At the DFT-HSE06 level, a near-interface Si dangling bond (three N neighbours) with an extra S, SiO2 on Si3N4 (within non-crystalline Si3N4, 6.8 Å from interface no. 1) (remark: one site in one model; the glass itself may hold the carrier; a lower structure may be missing; the passivant also bonds to other atoms; the passivant doesn't stay bonded at the defect; the defect moves or rebonds away from this site; its rebonding leaves an atom further out short of a bond; this method missed its lab check) shows an ε(+3/+1) − E_VBM, a-Si3N4 of 0.34 eV.